| Crystal | Space group | System | Functional | Remark | Result | measured |
|---|---|---|---|---|---|---|
| CoBrCl | - | freestanding sheet | DFT (PBE) | - | electron affinity χ 5.81 eV | - |
| In2GaAl3Sb6 | #8 | - | DFT (PBE) | doubtful: the gap is so narrow that the bands may be inverted | electron effective mass 0.02 m₀ | - |
| KTlI2 | #164 | - | DFT (r2SCAN) | - | lowest zone-center optical phonon frequency (negative if imaginary) 38.14 1/cm | - |
| Ba2AlTaO6 | #38 | cell parameters taken from Ba2ScTaO6 | DFT (PBE) | - | avg. NN distance r_NN 2.129 Å; average of the 6 shortest interatomic distances from the Al site 2.119 Å | - |
| Ga2AlN3 | #146 | +2.4% biaxial strain parallel to (0001), zero out-of-plane strain | DFT (PBE) | - | E_strain 17.66 meV per atom; ⟨σ_∥⟩ (tension positive) 9.809 GPa | - |
| Hf2TiS3Se3 | #156 | +2.4% isotropic strain within the (0001) plane | DFT (PBE) | - | calculated lowest direct bandgap 0.171 eV | - |
| WAl | Cmmm | on the lattice of NbAl | WC | - | density of states within about 0.2 eV of the Fermi energy 0.711 states/eV per atom; average Fermi velocity 6.047 10⁵ m/s | - |
| NaLiTe | P4/nmm | - | DFT (PBE) | - | electron effective mass 0.20 m₀ | - |
| Cu3HgC | #221 | -2.4% isotropic strain within the (001) plane | MACE-MPA-0 (machine-learned potential) | without LO-TO splitting | top zone-centre optical mode 516 1/cm | - |
| HfTiI8 | #3 | uniaxial strain ε = -1% along [100] | PBE+D3(BJ) | - | volume 37.8 Å³ per atom | - |
| Sn5C4Ge | #160 | - | DFT (PBEsol) | - | ΔH_f 0.81 eV per atom | - |
| Ge2YGaTe5 | #160 | - | DFT (LDA) | - | volume 27.8 Å³ per atom | - |
| zinc-blende AlP | F-43m | - | DFT (r2SCAN) | without LO-TO splitting | top zone-centre optical mode 439 1/cm | zone-centre TO phonon = 13.2 THz |
| Y4S5O | #8 | cell parameters taken from La4S5O | HSE06@PBE | - | calculated lowest direct bandgap 3.358 eV | - |
| Ru2PdNiSi8 | #10 | - | PET-OMat-S (machine-learned potential) | - | bulk elastic modulus 150 GPa | - |
| HfZrSSe3 | P3m1 | +1.5% biaxial strain in the (0001) plane | PBE+D3(BJ) | without LO-TO splitting | top zone-centre optical mode 303 1/cm | - |